* ZrRuFeSn (P-43m): r²SCAN average volume per atom 16 A^3/atom
* C3H9ClSi (P21/m), +1.8% shear strain between [001] and [010]: r2SCAN+D3(BJ) (remark: doubtful) directional harmonic mean hole mass ⟨1/m_h*⟩⁻¹ 2.057 m_0
* C8H6N2S6 (P21/c), at 1 GPa: HSE12s calculated minimum direct band gap 1.278 eV
* Zr2Al3 (Cmcm): r²SCAN B_0 113 GPa